Simulation summary

When the dissociation of Ir(CH₂CHCH₂)₃* into Ir(CH₂CHCH₂)₂* and CH₂CHCH₂* on the Ir(111) surface precovered with CH₂CHCH₂ at 1.9 nm⁻² (1.61 nm² cell) is calculated with rev-vdW-DF2, the Ir-C bond length in the transition state (breaking bond) is 2.68 Å, the abs(ν_imag) at the TS, rigid slab is 58 cm-1, the total net Bader charge of the adsorbed species in the TS geometry is 0.21 e and the ΔE_ZPE‡ for the forward reaction is 0.03 eV.